Simulation summary

Within HSE06, Tl$_2$SnZn$_2$Te$_4$ [No. 12] (remark: without LO-TO splitting) is found to have a maximum zone-center phonon frequency (no LO-TO splitting) of 179 cm-1.